First-principles data

Compound & Space group & Theory & Result \\
\hline
Ca$_{12}$Pt$_{7}$ & Im-3 & r2SCAN & volume per atom 27.0 A^3/atom \\
Zr$_{2}$Mn$_{3}$Co$_{3}$Ir$_{2}$ & Imm2 & r2SCAN & volume per atom 14.6 A^3/atom \\
monoclinic lanthanum tantalate & - & r2SCAN & calculated density 7.78 g/cm3; energy relative to the most stable decomposition products -54 meV atom⁻¹; cohesive energy E$_{c}$ 7.40 eV/atom \\
ZnCr$_{2}$F$_{6}$ & P2$_{1}$/c & a test of r2SCAN's magnetic order (no splitting calculated) & mean AM spin splitting at the HSE06 level 0.000 eV \\